Computed values

cubic BaO3Sn by PBE => bulk modulus B_0 134 GPa [measured: bulk modulus = 145.87 GPa (ceramic, 298 K, 95% dense, derived from measured E and G)]